{"formula": "Al12NbTa2Ti", "sg": "Pmmm", "xc": "SCAN", "electronic DOS in a window of about ±0.4 eV centered on the Fermi energy [states/eV per atom]": 0.243}
{"formula": "IrRhCu6", "sg": "P-6m2", "case": "neutral Rh-on-Cu antisite (site 1 of 2), 24-atom cell", "xc": "DFT (PBE)", "electronic DOS in a window of about ±0.4 eV centered on the Fermi energy [states/eV per atom]": 0.893}